Q: What does r²SCAN give for β-Si3N4 (P63/m) (started as P63/m) (remark: doubtful: it includes the strain energy of another functional's geometry)?
A: The energy relative to the I-43d structure is -97.35 meV/atom.

Q: What does r²SCAN+D3(BJ) give for Ga (Cmce) (remark: doubtful: it includes the strain energy of another functional's geometry)?
A: The energy relative to the I-43d structure is -82.86 meV/atom.